HSE06 on r²SCAN geometries run on a-InGaZnO4 (cooling rate 3 K/ps), O atom (bonded to 1 In, 1 Ga and 1 Zn; 2.95 Å from the defect) at interstitial H (charge -1; as H on metal; nearest metals Zn at 1.6 Å, Zn at 1.8 Å, Ga at 2.8 Å, Ga at 3.0 Å and In at 3.1 Å) (remark: such values missed their lab check; a learned potential made the glass; usually not the lowest form at this charge) finished: nuclear quadrupole coupling constant C_Q of ¹⁷O = 3.37 MHz